| formula | symmetry | theory | elastic shear modulus [GPa] | Young modulus [GPa] | Poisson's ratio σ | density ρ [g/cm^3] | modulus of hydrostatic compression [GPa] | universal anisotropic index |
|---|---|---|---|---|---|---|---|---|
| CaAlSiH | P3m1 | DFT (r2SCAN) | 42.7 | 103 | 0.21 | 2.29 | 52.4 | 0.94 |